Calculated properties

Ni4CoSi10 (C2/m), under uniaxial strain of +3% in the [010] direction, other dimensions fixed / MACE-MPA-0 (machine-learned potential) / elastic strain energy 8.768 meV atom⁻¹ / applied uniaxial stress (σ > 0 for tension) 6.697 GPa